Calculated properties

When Y<sub>3</sub>Sc<sub>3</sub>OsTe<sub>2</sub> (space group P-62m, hexagonal) is calculated with r²SCAN, the spin polarisation of the current, negative for the minority spin is 0.0 %, the lowest plasma frequency of any direction is 1.55 eV, the highest plasma frequency of any direction is 2.34 eV, the resistivity times mean free path is 30.1 10⁻¹⁶ Ω m², the resistivity times mean free path, along the best axis is 18.4 10⁻¹⁶ Ω m² and the resistivity times mean free path, along the worst axis is 44.1 10⁻¹⁶ Ω m².
When KNbMoO<sub>6</sub> (space group P1, triclinic) is calculated with r²SCAN, the volume is 13.7 Å³/atom.
When Be<sub>3</sub>As<sub>2</sub> (space group Pmma, orthorhombic) is calculated with r²SCAN, the net moment is 0.00 μB/atom.
When Ga<sub>3</sub>TaSi<sub>2</sub>N<sub>4</sub> (space group P-6m2, hexagonal) is calculated with r2SCAN+rVV10, the width of the hyperbolic range of photon energy is 1.07 eV, the chroma C* is 5, the lightness L* is 90, the redness a* is 2, the yellowness b* is 5 and the least plasma energy over polarisations is 0.42 eV.
When ScCl3 (space group R-3) is calculated with r2SCAN+rVV10, the calculated least direct gap is 4.26 eV.
When TaO(AsO<sub>4</sub>) (space group Pnma, orthorhombic) is calculated with r²SCAN, the energy of formation is -2.22 eV/atom.
When Ba<sub>5</sub>Hf<sub>3</sub>Sb<sub>2</sub>O<sub>15</sub> (space group Cm, monoclinic) (nonmagnetic calculation) is calculated with r²SCAN, the density is 7.60 g/cm³ and the cohesive energy is 6.14 eV/atom.
We ran r²SCAN on BaPd (space group P6<sub>3</sub>/mmc, hexagonal) and found that its net moment is 0.00 μB/atom.